Q: What does GW (G₀W₀@PBE) give for wurtzite BAs (space group P63mc)?
A: The calculated smallest valence-to-conduction band gap at the same k-point is 2.976 eV.
As measured, BAs (F-43m) has a smallest direct gap of 4.12 eV (298 K, ellipsometry).